## an As vacancy near the interface of HfO2 on Ga-terminated GaAs(001), 4.7 Å into the GaAs from interface 1, the upper cation-terminated (001) face of GaAs against HfO2, at a site bonded to 4 Ga
HSE06 results
remark: one site in one model; a metastable level; not converged with the cell's size; this method missed its lab check
0/-1 trap level above the GaAs valence band edge: 0.68 eV
energy from the 0/-1 defect transition level up to the GaAs CBM: 0.57 eV
(0/-1) charge transition level above the a-HfO<sub>2</sub> VBM: 2.84 eV
energy from the 0/-1 transition level up to the amorphous HfO<sub>2</sub> CBM: 2.71 eV

## As dangling bond (backed by two Ga and one As) with O in place of the As near the interface of Al2O3 on As-terminated GaAs(001), 1.2 Å into the GaAs from interface 2, the lower As-terminated (001) face of GaAs against Al2O3
HSE06 results
remark: one site in one model; the defect moves or rebonds away from this site; a nearby site is lower; a lower state of another sort isn't counted; includes a wider rearrangement of the stack; this method missed its lab check
+1/0 trap level above the GaAs valence band edge: 0.04 eV